Calculations on TiPd5P (space group P4/mmm) with r2SCAN yield an average Ti Bader charge of 1.59 e, an average Pd Bader charge of -0.31 e and an average P Bader charge of -0.02 e.
With r2SCAN, we obtain for CuAl2-type Ta₂Ni an average Ta Bader charge of 0.64 e and an average Ni Bader charge of -1.29 e.